## CH3OH(ads) → CH3O(ads) + H(ads) on the Co(0001) surface
r2SCAN+rVV10//rev-vdW-DF2 results
remark: the same calculation in rev-vdW-DF2 missed its lab check
reaction barrier measured from the adsorbed reactant: 0.79 eV
transition-state energy relative to the gas-phase reactant: 0.09 eV

## the reaction C2H4* → CH2CH* + H* on Ir(111)
RPBE//rev-vdW-DF2 results
reaction barrier measured from the adsorbed reactant: 0.39 eV
transition-state energy relative to the gas-phase reactant: -0.21 eV

## surface reaction SiCl4_ads → SiCl3_ads + Cl_ads on tetragonal MoSi2(110) terminated by both Mo and Si atoms
r2SCAN+rVV10//rev-vdW-DF2 results
remark: the same calculation in rev-vdW-DF2 missed its lab check; the barrier may be too low, as DFT didn't follow the whole path
reaction barrier measured from the adsorbed reactant: 0.25 eV
transition-state energy relative to the gas-phase reactant: -1.37 eV

## surface reaction SiH4* → SiH3* + H* over Rh(111) in the presence of 1.9 adsorbed acac groups per nm², 1.57 nm² cell, acac: acetylacetonate
optB88-vdW//rev-vdW-DF2 results
remark: the same calculation in rev-vdW-DF2 missed its lab check on clean surfaces' barriers; an adsorbed state may be short-lived; it may split as it lands; the saddle is mainly another motion than the bond's breaking
reaction barrier measured from the adsorbed reactant: 0.05 eV

## MoO(CH3)* dissociation into MoO* and CH3* on Mo(110)
rev-vdW-DF2 results
remark: this method missed its lab check
reaction barrier measured from the adsorbed reactant: 0.37 eV

## surface reaction SiH2Cl2_ad → SiH2Cl_ad + Cl_ad on Si-precovered, Si-terminated C54-TiSi2(111) (8.8 Si_ad nm⁻²), cell cross-section 1.36 nm^2
rev-vdW-DF2 results
remark: this method missed its lab check on clean surfaces' barriers
reaction barrier measured from the adsorbed reactant: 0.80 eV
activation energy of the reverse reaction from the separately adsorbed products: 1.22 eV
transition-state energy relative to the gas-phase reactant: 0.44 eV

## decomposition of adsorbed Al(CH3CH(CH3)O)Cl2 to adsorbed Al(CH3CH(CH3)O)Cl and an adsorbed chlorine atom on the aluminum-terminated (110) surface of γ-TiAl
r2SCAN+rVV10//rev-vdW-DF2 results
remark: the same calculation in rev-vdW-DF2 missed its lab check; the slab's lower magnetic state isn't used
reaction barrier measured from the adsorbed reactant: 0.34 eV
transition-state energy relative to the gas-phase reactant: -2.45 eV

## CH3C(C)C(CH3)CO(ads) → CH2C(C)C(CH3)CO(ads) + H(ads) on the Ru(10-15) surface
RPBE//rev-vdW-DF2 results
reaction barrier measured from the adsorbed reactant: 0.24 eV

## cleavage of one H atom from adsorbed SiH4 to form SiH3* and H* on the Sc/Si termination of ScSi(010) (axes chosen so that c < a < b)
r2SCAN+rVV10//rev-vdW-DF2 results
remark: the same calculation in rev-vdW-DF2 missed its lab check
reaction barrier measured from the adsorbed reactant: 0.33 eV
transition-state energy relative to the gas-phase reactant: -0.84 eV

## reaction Al(N(CH3)2)2(Cp)* → Al(N(CH3)2)2* + (Cp)* on Al-terminated RuAl(100)
r2SCAN+rVV10//rev-vdW-DF2 results
remark: the same calculation in rev-vdW-DF2 missed its lab check
reaction barrier measured from the adsorbed reactant: 0.46 eV
transition-state energy relative to the gas-phase reactant: -2.69 eV

## reaction AlH3(N(CH3)3)* → AlH2(N(CH3)3)* + H* on Al/Ni-terminated NiAl(110) precovered with 1.8 (Cp) per nm², cell cross-section 1.64 nm^2
optB88-vdW//rev-vdW-DF2 results
remark: the same calculation in rev-vdW-DF2 missed its lab check on clean surfaces' barriers
reaction barrier measured from the adsorbed reactant: 0.20 eV
transition-state energy relative to the gas-phase reactant: -1.59 eV

## I abstraction from adsorbed SiIOC(CH3)(CHC(CH3)(O)), giving SiOC(CH3)(CHC(CH3)(O))* + I*, on Co/Si-terminated CoSi(100)
RPBE//rev-vdW-DF2 results
remark: close to its periodic image, so may depend on the cell's size
reaction barrier measured from the adsorbed reactant: 0.57 eV

## *SiIN(C(CH3)(NCH3))(CH3) → *Me-amd + *SiI on CoSi2(111) (Si-term.), Me-amd: N,N'-dimethylacetamidinate
rev-vdW-DF2 results
remark: this method missed its lab check
reaction barrier measured from the adsorbed reactant: 1.01 eV

## the reaction Mo(NH)F5* → Mo(NH)F4* + F* on Mo/N-terminated β-Mo2N(001)
r2SCAN+rVV10//rev-vdW-DF2 results
remark: the same calculation in rev-vdW-DF2 missed its lab check; may include the slab's own magnetism
reaction barrier measured from the adsorbed reactant: 0.38 eV

## reaction Ti(N(CH3)2)2(NH2)Cl2* → Ti(N(CH3)2)2(NH)Cl2* + H* on N/Ti-terminated TiN(100)
RPBE//rev-vdW-DF2 results
reaction barrier measured from the adsorbed reactant: 1.25 eV

## the reaction NiF* → Ni* + F* on Ni-terminated δ-Ni2Si(100) (axes b < a < c)
RPBE//rev-vdW-DF2 results
remark: the saddle is mainly another motion than the bond's breaking
reaction barrier measured from the adsorbed reactant: 0.12 eV

## the reaction cyclo[CH(SiCl2)CHCHCHCH]* → (Cp)* + SiCl2* on Si-terminated NbSi2(10-12)
rev-vdW-DF2 results
remark: this method missed its lab check
reaction barrier measured from the adsorbed reactant: 0.74 eV

## the reaction C2H5* → C2H4* + H* on Al-terminated Al3Ti(110)
r2SCAN+rVV10//rev-vdW-DF2 results
remark: the same calculation in rev-vdW-DF2 missed its lab check
reaction barrier measured from the adsorbed reactant: 1.33 eV

## CH3C(CH2)OH(ads) → CH3C(CH)OH(ads) + H(ads) on the Cu(111) surface
RPBE//rev-vdW-DF2 results
remark: the reactant is unbound in this method, so this means little
reaction barrier measured from the adsorbed reactant: 1.34 eV

## reaction chain-C6* → 2 CCC* on Si-terminated IrSi(011) (axes b < a < c), chain-C6: a chain of bare carbon atoms
RPBE//rev-vdW-DF2 results
reaction barrier measured from the adsorbed reactant: 1.69 eV

## reaction TaCp(CO)* → Ta(CO)* + (Cp)* on Al-terminated Al3Ta(110)
rev-vdW-DF2 results
remark: this method missed its lab check; only an estimate, as no saddle converged
reaction barrier measured from the adsorbed reactant: 2.64 eV

## formation of Ta(HBr)NBr2* from Ta(NH)Br3* on the N-terminated (10-11) facet of ε-phase TaN
RPBE//rev-vdW-DF2 results
remark: only an estimate, as no saddle converged
reaction barrier measured from the adsorbed reactant: 1.91 eV

## CH3NCH(ads) → CH3N(ads) + CH(ads) on Al-terminated theta-CuAl2(001)
rev-vdW-DF2 results
remark: this method missed its lab check
reaction barrier measured from the adsorbed reactant: 1.10 eV

## dissociation of adsorbed AlH2I into adsorbed AlHI and H on the Al/Sc-terminated Al3Sc(111) surface
RPBE//rev-vdW-DF2 results
remark: the top lies below the separated reactants or products
reaction barrier measured from the adsorbed reactant: -0.11 eV
transition-state energy relative to the gas-phase reactant: -1.29 eV

## the reaction SiBr2Cl* → SiBrCl* + Br* on Si-terminated tetragonal WSi2(112)
optB88-vdW//rev-vdW-DF2 results
remark: the same calculation in rev-vdW-DF2 missed its lab check
reaction barrier measured from the adsorbed reactant: 0.23 eV

## Mo((CH3)3CN)* → Mo* + (CH3)3CN* on the Si-terminated Mo3Si(110) surface
RPBE//rev-vdW-DF2 results
reaction barrier measured from the adsorbed reactant: 1.16 eV

## the reaction SiClF3* → SiF3* + Cl* on Si-terminated NiSi2(111)
optB88-vdW//rev-vdW-DF2 results
remark: the same calculation in rev-vdW-DF2 missed its lab check
reaction barrier measured from the adsorbed reactant: 0.70 eV
transition-state energy relative to the gas-phase reactant: 0.35 eV

## dissociation of adsorbed CH3NHC into adsorbed CH3NC and H on the Al/Co-terminated CoAl(110) surface
optB88-vdW//rev-vdW-DF2 results
remark: the same calculation in rev-vdW-DF2 missed its lab check
reaction barrier measured from the adsorbed reactant: 1.40 eV

## dissociation of adsorbed CH2C(N)NH2 into adsorbed CH2C(N)NH and H on the Ni/Si-terminated NiSi(111) surface
rev-vdW-DF2 results
remark: this method missed its lab check; the surface itself rearranges
reaction barrier measured from the adsorbed reactant: 1.10 eV

## dissociation of adsorbed CH2CC into adsorbed CHCC and an adsorbed H atom on Si-terminated PtSi(011) (axes b < a < c)
r2SCAN+rVV10//rev-vdW-DF2 results
remark: the same calculation in rev-vdW-DF2 missed its lab check; the barrier may be too low, as DFT didn't follow the whole path
reaction barrier measured from the adsorbed reactant: 1.82 eV

## *SiF2I → *SiFI + *F on TaSi2(10-12) (Si-terminated)
optB88-vdW//rev-vdW-DF2 results
remark: the same calculation in rev-vdW-DF2 missed its lab check
reaction barrier measured from the adsorbed reactant: 0.59 eV